Task: estimate the HSE06 result for Lu on Hf's site next to Mg on Hf's site in monoclinic HfO2 in P21/c (remark: the host may rearrange around Lu_Hf–Mg_Hf(-1)).
Answer: (-1/-3) defect level above the top of the valence band 1.63 eV and (-1/-3) defect level below the bottom of the conduction band 4.06 eV

Task: estimate the r2SCAN result for monoclinic Ge$_4$IrRh$_3$(10$\bar{1}$) surface in Pm (Ge-terminated, with Ge and 2 Rh beneath and, on the other side, Ge-terminated, with Ge and RhIr beneath).
Answer: average surface energy of the two slab faces 1.61 J m⁻² and average isotropic surface stress (positive = tensile) 2.3 N/m